{"compound": "SiO2 (AFI) at T = 370 K and p = 3 bar", "method": "PBE-D3(BJ)", "energy relative to quartz [kJ/mol per T]": 9.4}